Q: What does HSE06 give for Ge₅S₄Te (R-3m) (remark: doubtful)?
A: The hole mass (harmonic mean over directions) is 0.043 m_e.

Task: estimate the r2SCAN result for Co₅AlTa₂ (C222) (uniaxial ε_[100] = +2.4%, ε⊥ = 0).
Answer: density of states within about 0.2 eV of the Fermi level 0.550 states/eV per atom, spin polarisation near the Fermi level -34.62 %, largest spin moment on one atom 1.606 μB, energy relative to the unstrained cell 7.156 meV/atom and uniaxial stress, positive in tension 7.608 GPa

Q: What does SevenNet-l3i5 (machine-learned potential) give for AlGa₂InSb₄ (P-42m)?
A: The elastic constant C44 is 20.48 GPa, the Poisson's ratio (Hill average) is 0.293, the Vickers hardness (empirical estimate) is 2.514 GPa, the longitudinal speed of sound in a polycrystal is 3.349 km/s, the transverse speed of sound in a polycrystal is 1.813 km/s and the elastic Debye temperature is 190.7 K.

Q: What does PET-MAD-S 1.6 (machine-learned potential) give for Al2PAs (P-4m2) (-1.2% uniaxial strain along [001])?
A: The volume is 22 Å³/atom.

Task: estimate the PET-MAD-S 1.6 (machine-learned potential) result for AgLaN (P4/nmm).
Answer: bulk modulus 90 GPa

Task: estimate the SevenNet-l3i5 (machine-learned potential) result for Zr₂HfO₆ (Cm).
Answer: formation energy -3.3 eV/atom

Task: estimate the rigid-ion Morse (force field) result for SnMgO₃ (P2₁/m) (under uniaxial strain of -2.4% in the [010] direction).
Answer: volume 13 Å³/atom

Task: estimate the PBEsol result for Al₄CuPd₂ (P4/mmm).
Answer: elastic constant C33 175.2 GPa, elastic constant C44 70.98 GPa, Poisson's ratio (Hill average) 0.342, longitudinal speed of sound in a polycrystal 5.754 km/s, transverse speed of sound in a polycrystal 2.818 km/s and elastic Debye temperature 382.1 K